First-principles data

At the mBEEF level, ordered Cd0.6Hg0.4S0.4Te0.6(11-20) (R3m, #160) (slab thickness = 4.4 Å) shows an E_vac − E_CBM of 3.9 eV.